1. single Li atom on freestanding monolayer 1H-MoSe2 with an O_Se substitutional defect in the upper face, transition-state structure for through-plane migration across the sheet: r²SCAN+rVV10 height above the sheet's mid-plane -0.40 Å, Bader charge of Li 0.80 e, Hirshfeld moment of Li 0.03 μB, net spin moment 1 μB, shortest Li-Mo distance 2.21 Å, shortest Li-Se distance 2.31 Å
2. an isolated pair of neutral Pd and Pt atoms, lowest electronic state found, spin-unrestricted: scalar-relativistic LDA (remark: unlike r2SCAN's) net number of unpaired spins (0.45 Å apart) 2, net number of unpaired spins (1.3 Å apart) 2
3. Sb-doped tetragonal (P42/nmc) HfO2 with Sb on 18.8% of cation sites and compensating vacancies on 4.69% of O sites, zero stress, one Hf26Sb6O61 special quasirandom structure (SQS): r²SCAN+rVV10 (remark: this method missed its lab check; the tetragonal cell is distorted, and is tetragonal only on average) mean static permittivity (at fixed strain) 28.7, lowest principal static permittivity (at fixed strain) 22.7, middle principal static permittivity (at fixed strain) 30.2, highest principal static permittivity (at fixed strain) 33.1
4. barium-doped ZrO2 in the polar Pca2_1 phase, Ba on 3.12% of cation sites with compensating V_O on 1.56% of O sites, (111) film, +2% epitaxial strain, one Zr31BaO63 SQS supercell: r²SCAN+rVV10 volume per cation site 34.99 Å³, mean polar displacement of the anions from their fluorite sites 0.265 Å, mean in-plane stress (positive if tensile) 5.7 GPa
5. OH-terminated m-HfO2(-111) (terminal OH: 2.3 nm⁻², bridging OH: 2.3 nm⁻²), Al atom (in C4H10Al; bonded to 2 C, and to 2 O of the surface) of the adsorbed product of the step O-H* + AlEt3 → O-AlEt2* + C2H6, θ = 0.76 nm⁻²: r²SCAN ΔSCF on r²SCAN+rVV10 geometries (remark: not checked against measurements; the product may have lower forms) core-level Al 2p3/2 binding-energy shift (relative to Al bonded to 3 C in gaseous AlEt3) -1.14 eV, initial-state part of the Al 2p3/2 shift (relative to Al bonded to 3 C in gaseous AlEt3) -0.04 eV, final-state (screening) part of the Al 2p3/2 shift (relative to Al bonded to 3 C in gaseous AlEt3) -1.10 eV
6. amorphous TiO2 with 4.1 OH per nm², tricarbonyl(trimethylenemethane)ruthenium adsorbed on a full inhibitor layer of 3-hexyne (bound by hexyne + H* → C6H11*; 2.7 per nm²), 1.46 nm² cell: r²SCAN+rVV10 (remark: one patch of a glass that a learned potential made) shortest distance from the molecule's C to an inhibitor's H 2.69 Å, height of the precursor's Ru above the undisturbed layer's top heavy atom 1.6 Å, net Bader charge of the adsorbed molecule -0.01 e
7. gas-phase reaction Mo(NtBu)2(OH)2 → Mo(NtBu)2(OH) + OH: PBE0-D3(BJ) (remark: not checked against measurements) bond dissociation enthalpy at 298 K 420.0 kJ/mol, reaction entropy at 298 K and 1 bar 174 J/(mol K)
8. 1st intermediate of aq. Si-O cleavage by HF (Si(OH)3-OSiH3, cluster model for SiO2), 2 further explicit waters, etchant at 1 mol/L, associative path; at this point: adduct: B3LYP-D4/C-PCM Si-O distance (bond to the leaving group) 1.787 Å, Si-F distance (new bond) 1.740 Å, angle between the new bond and the bond to the leaving group 180 degrees